Computed values

Calculations on tricarbonyl(2,3-dimethylbutadiene)ruthenium adsorbed on a full inhibitor layer of acetic acid (bound by AcOH + OH* → C2H3O2* + H2O; 3.4 per nm²), less one molecule per cell, on a-SiO2 slab with 4.1 surface OH per nm² (1.45 nm² surface unit cell) with optB88-vdW//r2SCAN+rVV10 (remark: not checked against measurements; one patch of a glass that a learned potential made; the slab has a lower form) yield a ΔE_ads for the molecularly adsorbed state (negative = stable) of -0.97 eV.